Calculated properties

Si(100)-(2×1):Cl with one Cl on each dimer atom, etch step (*Si)2SiCl2 + Cl(g) → (*Si)SiCl3 + *Si• (Cl• breaking the Si-Si back bond; once the site has reacted with 1 Cl2), 1.18 nm² slab cell
functional: transition-state theory on RPBE//r2SCAN+rVV10
remark: r2SCAN+rVV10 missed its lab check on barriers; includes the strain of a crowded layer; semilocal DFT tends to lower or remove radicals' barriers; the path was followed in a higher electronic state; the saddle may be that of another motion
log10 k$_{ads}$→TS (s⁻¹) at 25 °C, adsorbed state as reactant: 4.5
log10 k$_{ads}$→TS (s⁻¹) at 250 °C, adsorbed state as reactant: 7.8
log10 k$_{ads}$→TS (s⁻¹) at 600 °C, adsorbed state as reactant: 9.6

low-cristobalite SiO$_2$(101) with 4.9 single silanol groups per square nanometre, reaction O-SiMe2(NMe2)* + H2O2 → O-SiMe2(OOH)* + HNMe2 (co-reactant's ligand exchange; following O-H* + SiMe2(NMe2)2 → O-SiMe2(NMe2)* + HNMe2; the grafted Si is bonded to one O of the surface), in-plane supercell area 1.63 nm²
functional: transition-state theory on ωB97M-V//r2SCAN+rVV10
remark: r2SCAN+rVV10 missed its lab check on barriers; a higher saddle may lie on the way; a lower path may exist
log10 k$_{ads}$→TS (k in s⁻¹) at 100 °C: 1.0
log10 k$_{ads}$→TS (k in s⁻¹) at 200 °C: 3.4
log10 k$_{ads}$→TS (k in s⁻¹) at 300 °C: 5.0
log10 k$_{ads}$→TS (k in s⁻¹) at 400 °C: 6.1